{"formula": "the reaction Ru(acac)2(CO)2* → Ru(acac)(CO)2* + acac* on Ru(0001) precovered with 4.4 C2H5 per nm²", "case": "1.59 nm² cell, acac: acetylacetonate", "xc": "harmonic transition-state theory on rev-vdW-DF2", "remark": "this method missed its lab check on clean surfaces' barriers; the layer rearranges into a higher form than its reference, and a lower one may exist; the search may have missed a lower arrangement of the layer; a lower path may have been missed; any barrier to entering the layer is left out; may be too fast, as any rise to the separated fragments isn't counted", "log10(reaction probability per collision from the gas) at 300 °C, site blocking by the layer ignored": -8.9}